With HISS+SOC, we obtain for Zn2Cd2MgS5 in Cm a calculated energy gap of 3.32 eV.
Calculations on PdWP2 in P63/mmc with DFT (PBEsol) yield a calculated energy gap of 0.00 eV.
Calculations on Zn2AuY3 (11-20) in P-3m1 (10.0 Å thick film) with mBEEF yield a calculated energy gap of 0.00 eV.
Calculations on the (110) surface of BaSr3Zn2 in C2/m (12.8 Å film) with HSEsol yield a calculated energy gap of 0.00 eV.
Calculations on Ni5O8 (100) in C2/m (13.5 Å thick film) with hybrid DFT (HSE06) (remark: not the ground state) yield a calculated energy gap of 2.04 eV.
Calculations on the (11-20) surface of RbScTe2 in R-3m (10.6 Å film) with HISS yield a calculated energy gap of 2.11 eV.
With hybrid DFT (HSE06), we obtain for the (100) surface of Ta4N5 in I4/m (10.2 Å film) a calculated energy gap of 0.00 eV.
With N12-SX, we obtain for hexagonal YH3O3 (0001) in P6_3/m (8.7 Å thick film) a calculated energy gap of 5.27 eV.
With DFT (r2SCAN), we obtain for Hg3SnSe4 (110) in Pmn2_1 (11.4 Å thick film) a calculated energy gap of 1.13 eV.
With hybrid DFT (HSE06), we obtain for the (110) surface of Rh4Ni in I4/m (12.5 Å film) a calculated energy gap of 0.00 eV.
With OFR2, we obtain for LiCu2AgO4 in Pmm2 a calculated energy gap of 0.00 eV.
Calculations on ScHf2Zr3N6 in C2/m with HISS yield a calculated energy gap of 0.00 eV.
Calculations on a two-dimensional crystal of SnVHf2S8 in P2/m (2-layer stack) with HSE06+D3(BJ) yield a calculated energy gap of 0.86 eV.
Calculations on Hg2CdSe3 in Cc with HISS yield a calculated energy gap of 0.69 eV.
Calculations on Mn4CrNb5 (110) in P4/mmm (8.6 Å thick film) with HSEsol yield a calculated energy gap of 0.00 eV.
Calculations on the (001) surface of In2Se in C2/m (12.2 Å film) with hybrid DFT (HSE06) yield a calculated energy gap of 0.56 eV.
Calculations on MgZn2Al3Sb3Te3 in Cm with hybrid DFT (HSE06) yield a calculated energy gap of 2.18 eV.
With DFT-LDA, we obtain for In2PSb in Amm2 a calculated energy gap of 0.00 eV.
With hybrid DFT (HSE06), we obtain for MnCrVTi (110) in P4mm (4.1 Å thick film) a calculated energy gap of 0.00 eV.
Calculations on SnFe2Sr2BaO9 in P-3m1 with hybrid DFT (HSE06) yield a calculated energy gap of 0.00 eV.
With DFT (r2SCAN), we obtain for GaAgMgCa (110) in F-43m (4.9 Å thick film) a calculated energy gap of 0.00 eV.
With hybrid DFT (HSE06), we obtain for Ti6CSb2 (101) in Fm-3m (4.8 Å thick film) (remark: doubtful) a calculated energy gap of 0.22 eV.
Calculations on La2NBi (100) in P4/nmm (11.9 Å thick film) with hybrid DFT (HSE06) (remark: doubtful: the gap is so narrow that the bands may be crossed or inverted) yield a calculated energy gap of 0.11 eV.
Calculations on the (100) surface of HfCoSi3 in Cmmm (3.8 Å film) with hybrid DFT (HSE06) yield a calculated energy gap of 0.00 eV.
With HSEsol, we obtain for RuW2Ta3 (110) in P4/mmm (4.5 Å thick film) a calculated energy gap of 0.00 eV.
With mTASK, we obtain for Bi2Mg6N (111) in Fm-3m (20.8 Å thick film) a calculated energy gap of 0.00 eV.
Calculations on ScLuO2 (11-20) in R-3m (8.6 Å thick film) with hybrid DFT (HSE06) yield a calculated energy gap of 0.00 eV.
With r2SCAN+SOC, we obtain for the (100) surface of Pt3Pd7 in C2/m (13.7 Å film) a calculated energy gap of 0.00 eV.
Calculations on Zn3Hg2Te5 (010) in Cm (6.6 Å thick film) with DFT (r2SCAN) yield a calculated energy gap of 1.59 eV.
Calculations on a slab model of the (110) surface of RuMnNbTi (ca. 9 Å thick) with hybrid DFT (HSE06) yield a calculated energy gap of 0.00 eV.
With hybrid DFT (HSE06), we obtain for LaFeCuAl5 in C2 a calculated energy gap of 0.00 eV.
With DFT (r2SCAN), we obtain for a (001) film of Ni2AuCu8 (about 11 Å thick (on the ordered crystal's own axes)) a calculated energy gap of 0.00 eV.